Simulation summary

| Formula | Space group | System | Theory | Remark | Result |
|---|---|---|---|---|---|
| reaction Pt(cod)* → Pt* + cod* on Si-terminated PtSi(011) (axes b < a < c) | - | cod: 1,5-cyclooctadiene | RPBE//rev-vdW-DF2 | the saddle has no imaginary mode on a rigid slab | activation barrier from the adsorbed reactant 2.33 eV |
| amorphous SiO$_{2}$ with a methylated surface, used as a model of SiOCH, having 2.8 Si-CH$_{3}$ and 1.4 OH per square nanometer | - | reaction HCOOH → O2CH* + H* (by O-H scission, opening one of the surface's Si-O bonds), A = 1.45 nm² per cell | HSE06-D3(BJ)//r²SCAN+rVV10 | r2SCAN+rVV10 missed its lab check on barriers; one patch of a glass that a learned potential made; the slab may have a lower form | activation barrier (from the adsorbed state) 1.74 eV; transition-state energy (relative to the separated reactants) 0.97 eV |
| Ti | P63/mmc | Cu on Ti's site at the I2 stacking fault on (0001) | r2SCAN meta-GGA | this method probably overstates the magnetism | distance from Cu to its nearest atom (on the site nearest the fault plane) 2.862 Å; distance from Cu to its nearest atom (far from the fault) 2.82 Å; relaxation volume (far from the fault) -6.4 Å³ |
| 4H-SiC | P6$_{3}$mc | F–vacancy defect pair (F$_\text{C}$–V$_\text{C}$), 4H polytype, charge +2, spin 1/2, on the quasi-cubic site of C and the quasi-cubic site of C, about C1 symmetry, nucleus: Si with 2 C at 2.01 to 2.04 Å and 3 Si at 2.35 to 2.65 Å, 2.65 Å from the atom with the most spin | HSE06 hybrid DFT | the isotropic part lacks core polarization | isotropic ²⁹Si hyperfine coupling a 91.7 MHz; axial ²⁹Si hyperfine coupling b (A∥ = a + 2b) -9.33 MHz |
| third transition state in the aqueous cleavage of the Si-Si bond of Si(OSiH3)3-SiH3 (a cluster model of silicon under its native oxide) by water | - | 3 further explicit waters, in pure water, associative path; at this point: Si-Si breaks and H transfer | B3LYP-D4/C-PCM | - | Si-Si distance (bond to the leaving group) 3.260 Å; magnitude of the imaginary frequency 108 cm-1 |
| Ni(iPr-amd)2 adsorbed on Al/Ni-terminated NiAl(110) precovered with 0.6 iPr-amd per nm² | - | 1.64 nm² cell, iPr-amd: N,N'-diisopropylacetamidinate | r²SCAN+rVV10//rev-vdW-DF2 | the same calculation in rev-vdW-DF2 missed its lab check on clean surfaces; it binds differently on the clean surface | change in adsorption energy from the clean surface (positive if weaker) 1.08 eV |
| gas-phase reaction GaF2 → GaF + F | - | - | a collision-limit estimate on r²SCAN-D4//PBE0-D3(BJ) | not checked against measurements | log10 of an upper bound on the high-pressure rate constant in s⁻¹ (200 °C) -17.8; log10 of an upper bound on the high-pressure rate constant in s⁻¹ (300 °C) -11.9; log10 of an upper bound on the high-pressure rate constant in s⁻¹ (400 °C) -7.9 |
| low-density a-InGaZnO$_{4}$ (ρ = 4.75 g/cm³) | - | O atom (neighbours Ga at 1.83 Å (which has 4 O), Zn at 1.86 Å (3 O), Ga at 1.92 Å (3 O); 2.27 Å from the defect) at an O vacancy (charge 0; the missing O was bonded to 1 In, 1 Ga and 1 Zn; nearest metals Ga at 1.5 Å, In at 1.9 Å, Zn at 2.2 Å, Ga at 3.3 Å and Ga at 3.4 Å) | r2SCAN meta-GGA | not checked against measurements; a learned potential made the glass; with the core hole its sign may differ | initial-state O 1s binding-energy shift (relative to its element's mean in the defect-free film) 0.31 eV; initial-state O 1s binding-energy shift (relative to the same atom without the defect) 0.66 eV |